InGaZnO4 in a low-density amorphous state at 5.24 g/cm³, O atom (bonded to 1 In, 1 Ga and 1 Zn; 3.23 Å from the defect) at an O vacancy (charge 0; the missing O was bonded to 2 In and 2 Zn; nearest metals In at 1.7 Å, Zn at 1.9 Å, In at 2.1 Å, Zn at 2.1 Å and Ga at 3.4 Å) by HSE06 on r2SCAN geometries (remark: such values missed their lab check; a learned potential made the glass) => ¹⁷O quadrupolar coupling constant C_Q 4.74 MHz